DFT results

[HSE06] SrCaAg (110) in C2/m, 8.1 Å film: electron work function = 2.5 eV
[r2SCAN] Ba2CuO3 (100) in Immm, 5.6 Å film: electron work function = 2.9 eV
[HSE06] PdSn in Pnma, (110) surface, 6.6 Å film: electron work function = 4.4 eV
[PBEsol] TiAlN (100) in I-4m2, 6.2 Å film: electron work function = 3.5 eV